Calculated properties

With r²SCAN, we obtain for Ni2YB2C (No. 139) an a-axis lattice constant of 3.523 Å, a c lattice constant of 10.38 Å, a ρ_calc of 6.181 g/cm^3, a mean distance to the closest neighbouring atom of 1.855 Å and a minimum interatomic distance of 1.494 Å. As measured, it has a = 3.53, c = 10.57 Å (body-centered tetragonal, single crystal, x-ray diffraction).
Calculations on a neutral Ta vacancy in a sheet of TaNbAgS4 (28-atom cell, from the pure elements) with r²SCAN yield an E_f of 5.00 eV.
Calculations on the (100) surface of Pt6Ni5Al (C2/m) (19.4 Å film) with BEEF-vdW (remark: doubtful: it includes the strain energy of another functional's geometry) yield an E_surf of 1.56 J/m².
With HISS, we obtain for the (10-11) surface of Ag8LaTe6 (No. 148) (12.6 Å thick) a WF of 5.74 eV.
Calculations on CaSrBa2Te4 (No. 10) with r2SCANh yield a calculated bandgap energy of 2.41 eV.
With PBEsol, we obtain for a thin film exposing the (111) face of CeO2 (with a thickness of about 9 Å) a valence band maximum below the vacuum level of 6.32 eV.
With mBEEF, we obtain for NbK2FrO4 (No. 121) an electron effective mass m* of 0.55 m₀.
Calculations on NbWMoSe6 (Cm) with rVV10 yield a V/N of 21.7 A^3/atom.
With r²SCAN, we obtain for the (110) surface of Co4PtNi4 (I4/mmm) (5.3 Å film) a WF of 4.64 eV.
With HSE06, we obtain for Zr_V (site 1 of 3) in NiVNb (No. 38) (substitution level 1/12) an energy of substitution of 1.65 eV.
Calculations on V_Ge× in RhPdCaGe2 (No. 119) (25-atom supercell, referenced to the pure elements) with r2SCAN+SOC (remark: doubtful: it includes the strain energy of another functional's geometry) yield an E_f of 2.06 eV.
With HSE06, we obtain for AlAuSr2 (No. 160) (remark: doubtful: it includes the strain energy of another functional's geometry) a ΔE_f of -0.46 eV atom⁻¹.
Calculations on Cu5Sc6Mg (No. 65) with PBEsol yield a Debye temperature derived from elastic moduli of 350.5 K.
With PBEsol+D3(BJ), we obtain for SnCdAsSb (No. 9) (remark: doubtful: it includes the strain energy of another functional's geometry) a ΔE_f of 0.05 eV atom⁻¹.
With MACE-MPA-0 (machine-learned potential), we obtain for V_O× (site 7 of 8) in ordered Mg0.875Zn0.125O (No. 8) (32-atom supercell, referenced to the pure elements) an E_f of 6.81 eV.
With MACE-MPA-0 (machine-learned potential), we obtain for Na_Li (site 1 of 2) in PbLi2GeCl6 (No. 146) (substitution level 1/6) an energy of substitution of 0.00 eV.
Calculations on the (100) surface of BiYSe (No. 129) (8.4 Å thick) with TASK yield a valence band maximum below the vacuum level of 4.51 eV.
With r²SCAN, we obtain for Fe_Ga in wolframite-type TaGaO4 (substitution level 1/4) a total spin magnetic moment of the cell of 5 μB and a largest local magnetic moment (spin contribution) of 4.048 μB.
With PBEsol, we obtain for Ag_Mg (4-fold site) in Mg3BN3 (No. 123) (substitution level 1/24) (remark: doubtful: the moment doesn't fit the electron count, so bands are partly filled on this k-mesh) a total spin magnetic moment of the cell of 0.778 μB and a largest local magnetic moment (spin contribution) of 0.207 μB.
With HSE06, we obtain for the (11-20) surface of ZnCd3S3Te (No. 156) (4.1 Å thick) a valence band maximum below the vacuum level of 6.58 eV.
With PBEsol, we obtain for ZnCdMg2O4 (No. 65) a ΔE_f of -1.96 eV atom⁻¹.
Calculations on Zr substituting for Ti in TiCu2 (P6/mmm) (1 in 9) with vdW-DF3-opt1 yield an energy of substitution of 0.04 eV.
Calculations on Cu3AsS4 (P-43m) with HSE06 yield a density of states N(E) averaged over approximately E_F ± 0.4 eV of 0.143 states/eV per atom.
With PBEsol, we obtain for the (100) surface of Au5Ag (Cmmm) (12.4 Å film) a WF of 5.02 eV.
With HSE06, we obtain for the (010) surface of Zr2N2O (No. 12) (8.5 Å thick) an E_surf of 1.26 J/m².
With r²SCAN, we obtain for V_Pd× in Pd2Sc3 (No. 148) (30-atom supercell, Sc-rich conditions) an E_f of 0.47 eV.
With r²SCAN, we obtain for PtCu3Au2La2 (No. 8) a density of states N(E) averaged over approximately E_F ± 0.4 eV of 0.420 states/eV per atom and a mixing energy relative to LaAuCu2 and LaAuPt2 in the Cmcm structure of -63.98 meV atom⁻¹.
Calculations on the (10-10) surface of NiRhF6 (R-3) (4.3 Å film) with PBEsol yield a density of states N(E) averaged over approximately E_F ± 0.2 eV of 0.653 states/eV per atom, a degree of spin polarisation around E_F of -91.30 % and a largest local magnetic moment (spin contribution) of 1.776 μB.
With r²SCAN, we obtain for Pd8GaTe2 (P-1) a V/N of 16.6 A^3/atom.
With HSE06, we obtain for Al6AuAg5Sc6 (No. 143) a V/N of 18.7 A^3/atom.
Calculations on N_S (site 5 of 8) in ordered Mg0.375Zn0.625S (No. 156) (substitution level 1/24) with r²SCAN (remark: doubtful: the moment doesn't fit the electron count, so bands are partly filled on this k-mesh) yield a calculated largest gap near E_F of 2.814 eV and a calculated electronic gap between occupied and empty levels of 0.000 eV.
With r²SCAN, we obtain for Zn substituting for Pd in PdAl5 (I4/mcm) (1 in 8) a density of states N(E) averaged over approximately E_F ± 0.4 eV of 0.250 states/eV per atom.